DFT results

| Crystal | Space group | Case | Functional | Remark | Result |
|---|---|---|---|---|---|
| MgPb4Se3Te2 | Cm | +1.5% shear strain between [100] and [010] | GFN1-xTB (tight binding) | - | energy relative to the unstrained cell -4.278 meV/atom; shear stress -0.048 GPa |
| GeWSe4 | P2/m, no. 10 | - | rev-vdW-DF2 | - | volume 22 Å³ per atom |
| Cu4NH | P-43m, no. 215 | - | PBE+D3 | - | volume 11 Å³ per atom |
| tantalum vanadium molybdenum oxide (TaV2MoO6) | R3, no. 146 | under uniaxial strain of -0.5% in the [0001] direction | GGA-PBE | - | mean transverse strain 0.218 % |
| SnSSe | - | sheet | rev-vdW-DF2 | doubtful | mean electron effective mass 0.35 electron masses |
| LaAu2Si2 | I4/mmm | - | BLYP | - | density of states within about 0.2 eV of the Fermi level 0.276 states/eV per atom |
| Pb4Zn4S7Se | Cm | - | PET-OMat-S (machine-learned potential) | - | volume 25 Å³ per atom |
| ZrTiIr4 intermetallic | F-43m, no. 216 | under 20 GPa pressure | GGA-PBEsol | - | volume 15 Å³ per atom |